First-principles data

compound	case	functional	remark	mean Ti Born charge Z* parallel to a [e]	average Z*$_{bb}$(Ti) [e]	mean Born effective charge Z*$_{cc}$ of Ti [e]	mean Zr Born charge Z* parallel to a [e]	average Z*$_{bb}$(Zr) [e]	mean Born effective charge Z*$_{cc}$ of Zr [e]
perovskite cell of 8 SrTiO$_3$ units with co-substitution of 1 Sr by Ca and 1 Ti by Zr	one quasi-random cell, stress-free, space group P1, pseudocubic axes a ≤ b ≤ c	PBEsol on r2SCAN+rVV10 geometries	not checked against measurements	6.66	6.73	6.51	6.54	6.59	6.47